Computed values

formula	symmetry	case	method	remark	formation energy [eV/atom]
ordered Sn0.75Ge0.25O	Cm, No. 8	-	PBEsol	doubtful: it includes the strain energy of another functional's geometry	-1.23
NiHfO3	R-3, No. 148	FM	SCAN	doubtful: it includes the strain energy of another functional's geometry	-2.78